Calculated properties

| Crystal | System | Theory | Remark | Result |
|---|---|---|---|---|
| O3/Ru(10-10), clean surface | coverage 1.09 × 10¹⁴ cm⁻², molecular state | vdW-DF2 | the same calculation in r2SCAN+rVV10 missed its lab check; at best metastable, as a reacted form is lower in r2SCAN+rVV10 | adsorption energy (negative if bound) -3.72 eV |
| cyclo-CH2CH2CH2CHCH_ads at the Al/Ru-terminated RuAl(110) surface | - | optB88-vdW//rev-vdW-DF2 | the same calculation in rev-vdW-DF2 missed its lab check | adsorption energy E_ads (negative = bound) -1.33 eV; formation energy referenced to gas-phase CH4 and H2 3.48 eV |